Computed values

Compound	Symmetry	System	Functional	Result
Sn2AsS	R-3m	-3.6% uniaxial strain along [11-20]	MS-PBEl	D(E) averaged from about 0.2 eV below to about 0.2 eV above E_F 0.460 states/eV per atom; average band velocity magnitude at E_F 7.259 10⁵ m/s
Al4PAs2Sb	R3m	-	M08-HX	calculated band gap 2.94 eV